Computed values

## β-Si3N4(0001) slab terminated by 6.0 NH2 and 6.0 NH per square nanometer of surface, C atom (in a molecule with no bond to the surface; bonded to 2 O and C) of intact adsorbed EtCOOH, surface coverage 0.67 nm⁻²
HSE06 ΔSCF on r2SCAN+rVV10 geometries results
remark: its lab check passed, but had no case like this; less sure, as electrons probably drifted into a level that the hole pulls down
C 1s core ionization energy (relative to the vacuum level of the surface with no adsorbate, calibrated using one experimental peak): 292.92 eV

## alpha-quartz SiO2 (P3_221), H_i–C_Si center, net magnetization 1 μB (q = 0), 0 μB (q = -1), metastable geometry for q = 0
HSE06 + one-dimensional multiphonon theory results
remark: one charge is never the lowest (negative U); such values missed their lab check badly, and real capture can be far faster
direct NMP electron capture cross section, 300 K, charge state 0: 1.1e-14 cm²
direct NMP electron capture cross section, 150 K, charge state 0: 1.5e-14 cm²
direct NMP electron capture cross section, 450 K, charge state 0: 8.6e-15 cm²
C_n (300 K, direct multiphonon capture, defect charge q = 0 before capture): 1.8e-07 cm³/s
apparent activation energy for thermally activated electron capture, from σ_n(T) near 300 K, capture at charge 0: -0.01 eV

## polar orthorhombic (Pca21) Hf0.5Zr0.5O2 with Be on 3.12% of the cation sites and compensating vacancies on 1.56% of the O sites, clamped to the polar phase's (001) plane at +2% biaxial strain, in its own lowest orientation, one quasi-random Zr16Hf15BeO63 cell
r2SCAN+rVV10 results
effective coordination number around O: 3.2
mean O bond length: 2.112 Å

## Os (P6_3/mmc), freestanding (0001) thin film (t = 1.08 nm), 5-atomic-layer slab, ordered Cl adsorption on the top side at a coverage of 7.7 × 10¹⁴ atoms/cm²
RPBE on rescaled r2SCAN geometries results
remark: not checked against measurements; the adsorbed atoms are so close that they probably repel and overlap
E_ads per Cl atom (vs. ½ Cl2, negative = exothermic, ZPE excluded): -1.15 eV

## second transition state in the aqueous cleavage of the Si-Si bond of SiF3-SiH2CH3 (a cluster model of carbon-doped silicon) by water, 3 further explicit waters, in pure water, associative path; at this point: Si-O forms
B3LYP-D4/C-PCM results
r(Si–Si_leaving): 2.343 Å
imaginary frequency magnitude: 52 cm-1
forming Si–O bond distance: 2.650 Å
angle between the forming bond and the leaving-group bond: 76 degrees

## amorphous InGaZnO_x (In/Ga/Zn molar ratio 1/4/1), Ga atom (bonded to 5 O; 3.36 Å from the defect) at an O vacancy holding one H (charge -1; as H on metal; the missing O was bonded to 1 In, 2 Ga and 1 Zn; nearest metals Ga at 1.7 Å, Zn at 2.1 Å, In at 2.3 Å, Ga at 2.6 Å and Ga at 3.4 Å)
r2SCAN results
remark: such values missed their lab check; a learned potential made the glass; metals trap two of the electrons, and in HSE06 such forms are almost never as stable as charge +1; includes a lasting rearrangement of the glass
gallium-71 quadrupolar coupling C_Q: 11.7 MHz
quadrupolar asymmetry parameter η_Q: 0.56

## diamond cubic Si, Cr_i–Zn_Si center, charge 0, spin 2, about Cs symmetry, nucleus: Si with 3 Si at 2.34 to 2.36 Å, 1 Zn at 2.53 Å and 1 Cr at 2.61 Å, 2.61 Å from the atom with the most spin, mean of 2 alike
HSE06 results
local spin population from Voronoi analysis: -0.049 electrons
integrated s spin density inside the atomic PAW sphere: -0.010 electrons
p-projected spin magnetization within the atom's PAW sphere: -0.031 electrons
d contribution to the site's PAW-sphere spin magnetisation: 0.003 electrons

## MgZnO2 (Pmc21), Li on Zn's site, an ordered alloy, with the pure elements as reservoirs
HSE06 results
remark: a lower state may be missing; not checked against measurements
formation energy (E_F = E_g/2): 0.72 eV
lowest-formation-energy charge state at midgap: -1 e
formation energy at the VBM for charge state +1: 1.49 eV
formation energy at the VBM for charge state 0: 1.98 eV
formation energy at the VBM for charge state -1: 2.65 eV

## reaction 4 Ni2Al3(s) + [Al(N(CH3)2)3]2(g) → 8 NiAl(s) + 6 AlN(s) + 3 C(s) + 9 CH4(g)
r2SCAN+rVV10//rev-vdW-DF2 results
remark: this method missed its lab check, putting depositions too far uphill
reaction energy (electronic): -18.12 eV
free energy change of the reaction at 200 °C, 1 bar of each gas: -23.66 eV
free energy change of the reaction at 300 °C, 1 bar of each gas: -24.64 eV
free energy change of the reaction at 400 °C, 1 bar of each gas: -25.60 eV

## Pb-substituted Ruddlesden-Popper Sr5Ti4O13 (2 Pb on Sr sites per 2 f.u.), most stable configuration found, cell and ions fully relaxed, P-1 symmetry
DD-PBE0 on r2SCAN+rVV10 geometries results
remark: not checked against measurements
calculated band gap: 2.79 eV

## product complex of the gas-phase abstraction Ir(acac)(CO)2 + O → Ir(CH3C(O)CHC(CH2)O)(CO)2 + OH, triplet; acac: acetylacetonate
PBE0-D3(BJ)//ωB97X-D3(BJ) results
remark: not checked against measurements
ΔH(298 K) relative to separated reactants: -143.4 kJ/mol

## outward diffusion of N at the Al-terminated γ-TiAl(110) surface, indices of the four-atom cell, the most weakly bound atom of an adsorbed layer of 4.4 N atoms/nm² (3 per cell), with the others left on the surface, from its most stable site up to 2.15 Å deep to that on the surface
RPBE + harmonic transition-state theory on rescaled rev-vdW-DF2 geometries and vibrations results
remark: not checked against measurements; the shallow and deep sites lie at nearly one depth
lg(k/s⁻¹) at 200 °C: -4.7
lg(k/s⁻¹) at 300 °C: -1.5
lg(k/s⁻¹) at 400 °C: 0.6